First-principles data

Q: What does PET-MAD-S 1.6 (machine-learned potential) give for Na2TaVO6 in R3?
A: The VRH shear modulus G is 39.81 GPa, the isotropic Young's modulus in the Voigt–Reuss–Hill (VRH) scheme is 107.5 GPa, the elastic stiffness c11 is 223.3 GPa, the elastic stiffness c12 is 88.02 GPa, the elastic stiffness c13 is 63.95 GPa and the elastic stiffness c33 is 201.0 GPa.

Task: estimate the PBEsol+D3(BJ) result for a free-standing 2D crystal of Al$_{2}$TeSe in R3m, no. 160 (layer count 2).
Answer: theoretical band gap 1.33 eV